Calculated properties

wurtzite GeC in P63mc, (10-10) surface, 14.1 Å film, hydrogen-capped by revPBE+D3(BJ) => ionisation energy 4.30 eV
tantalum niobium nitride Ta2NbN3, film with its surfaces parallel to the (10-10) planes, approximately 9 Å thick, indexed in the ordered unit cell, with C on the outermost N sites by LDA => E_vac − E_F 4.92 eV
rhombohedral ordered Mg0.5Zn0.5Se(10-10) surface in R-3m, 6.6 Å thick by r2SCAN+rVV10 => ionisation energy 5.06 eV
ZnTe in F-43m, Al substituting for Zn, 1 in 16 by PBE => lattice parameter a 6.210 angstrom, avg. dopant–NN distance (4 neighbors) 2.706 angstrom, relative change in mean atomic volume 1.460 %
1T-tin diselenide in P-3m1, ultrathin sheet, 4L by PBE+D3(BJ) => mean nearest-neighbour distance 2.726 angstrom, distance between the outermost atomic planes 21.25 angstrom, average interlayer distance d 6.019 angstrom
Sc2AlGa3As6 in P31m by r2SCAN => highest phonon frequency at q = 0 for the cell used in the calculation 340.6 cm⁻¹, mixing enthalpy with respect to P3m1 AlGaAs2 and P3m1 ScGaAs2 13.45 meV per atom
radium, film with its surfaces parallel to the (110) planes, thickness t ≈ 11 Å by LDA => electronic density of states near the Fermi level (within about 0.2 eV) 0.968 states/eV per atom
tetragonal ordered PbSe0.5Te0.5(110) surface in P4mm, 9.5 Å thick by PBEsol => ionisation energy 4.54 eV
rhombohedral BiSbSe3 in R3m, ultrathin sheet, 2L by LDA => calculated VBM–CBM gap 0.34 eV
nickel germanide, film with its surfaces parallel to the (001) planes, thickness t ≈ 9 Å by PBEsol => lattice parameter a 3.438 angstrom, lattice parameter b 5.316 angstrom, mean nearest-neighbour distance 2.333 angstrom, distance between the outermost atomic planes 7.489 angstrom
orthorhombic SnGe2Si21 in Cmm2 by PET-MAD-S 1.6 (machine-learned potential) => ΔE_f 0.14 eV atom⁻¹
Ta in Im-3m, Fe substituting for Ta, 1 in 32 by PBE => lattice parameter a 3.302 angstrom, avg. dopant–NN distance (8 neighbors) 2.775 angstrom, relative change in mean atomic volume -1.352 %